N vacancy near the interface of Si3N4 on the polar faces of Al0.25Ga0.75N, 1.4 Å into the amorphous Si3N4 from interface 2, the N face, (000-1), of Al0.25Ga0.75N against Si3N4, total charge +1, reaction: the N vacancy + H2 → 2 H on its cations by HSE06 + transition-state theory with a kT/h prefactor (remark: one path at one site in one model; the bonds that change differ from those named; the reactants have a lower arrangement; not checked against measurements) => log10 of the zero-point-corrected forward rate per second (at 125 °C) 3.1, log10 of the zero-point-corrected forward rate per second (at 400 °C) 7.4
SiO2 on Si(001), Si dangling bond (backed by three Si, a centre of the Pb family) near the interface, 0.9 Å into the Si from interface 1, total charge 0, reaction: Si-Cl + H2O → Si-OH + HCl by HISS + transition-state theory with a kT/h prefactor (remark: one path at one site in one model; more than one step, with one saddle converged; not checked against measurements) => log10 of the zero-point-corrected forward rate per second (at 125 °C) -6.1, log10 of the zero-point-corrected forward rate per second (at 400 °C) 1.9
O dangling bond on an O with a single Hf neighbor near the interface of amorphous HfO2 on single-layer MoS2, 1.4 Å into the amorphous HfO2 from interface 1, total charge 0, reaction: O-H + H′2 → O-H′ + HH′ by r2SCAN+rVV10 + transition-state theory with a kT/h prefactor (remark: one path at one site in one model; more than one step, with one saddle converged; not checked against measurements) => log10 of the zero-point-corrected forward rate per second (at 125 °C) -0.6, log10 of the zero-point-corrected forward rate per second (at 400 °C) 5.1, log10 of the zero-point-corrected reverse rate per second (at 125 °C) -0.6, log10 of the zero-point-corrected reverse rate per second (at 400 °C) 5.1
regular Si-O bond near the interface of SiO2-covered Si0.5Ge0.5(001) strained to the Si lattice constant, 0.6 Å into the Si0.5Ge0.5 from interface 1, total charge 0, reaction: Si-O + NH3 → Si-NH2 + H-O by r2SCAN+rVV10 + transition-state theory with a kT/h prefactor (remark: one path at one site in one model; the bonds that change differ from those named; more than one step, with one saddle converged; not checked against measurements) => log10 of the zero-point-corrected forward rate per second (at 125 °C) -7.4, log10 of the zero-point-corrected forward rate per second (at 400 °C) 1.1
normal Si–Si bond in the vicinity of the Si0.75Ge0.25(001)/SiO2 interface (Si0.75Ge0.25 at the in-plane lattice constant of Si), 1.6 Å into the Si0.75Ge0.25 from interface 1, total charge 0, reaction: Si-Si + H2S → Si-SH + H-Si by HISS + transition-state theory with a kT/h prefactor (remark: one path at one site in one model; an end point may not be fully relaxed; more than one step, with one saddle converged; the reactants have a lower arrangement; not checked against measurements) => log10 of the zero-point-corrected forward rate per second (at 125 °C) -15.3, log10 of the zero-point-corrected forward rate per second (at 400 °C) -3.5
O vacancy near the interface of SiO2 on the polar faces of Al0.25Ga0.75N, 1.1 Å into the amorphous SiO2 from interface 2, the N face, (000-1), of Al0.25Ga0.75N against SiO2, total charge +1, reaction: Si-H-Si → Si-Si + H on a nearby anion by r2SCAN + transition-state theory with a kT/h prefactor (remark: one path at one site in one model; not checked against measurements) => log10 of the zero-point-corrected forward rate per second (at 125 °C) -20.9, log10 of the zero-point-corrected forward rate per second (at 400 °C) -6.8, log10 of the zero-point-corrected reverse rate per second (at 125 °C) -4.1, log10 of the zero-point-corrected reverse rate per second (at 400 °C) 3.1
regular O atom near the interface of Al2O3 on cation-terminated In0.5Ga0.5As(001), 0.8 Å into the amorphous Al2O3 from interface 2, the lower cation-terminated (001) face of In0.5Ga0.5As against Al2O3, total charge +1, reaction: H in a bond of the channel → H on the interface's O by r2SCAN + transition-state theory with a kT/h prefactor (remark: one path at one site in one model; the bonds that change differ from those named; not checked against measurements) => log10 of the zero-point-corrected forward rate per second (at 125 °C) 2.4, log10 of the zero-point-corrected forward rate per second (at 400 °C) 6.9